We ran rev-vdW-DF2 on the band of the O-H stretch of OH bonded to Hf and Zn (one mode per cell) at the reacting site after the step Hf-O-H* + ZnEt2 → Hf-O-ZnEt* + C2H6 (earlier: HfCl4 binds at O-H and loses Cl as HCl, then H2O replaces the grafted group's Cl with OH, releasing HCl (three times)) on hydroxylated α-cristobalite SiO2(101) (single silanols, 4.9 OH/nm²) (cell area 1.6 nm²) (remark: such values missed their lab check in r2SCAN+rVV10; the product may have lower forms) and found that its harmonic vibrational frequency is 3738 cm⁻¹.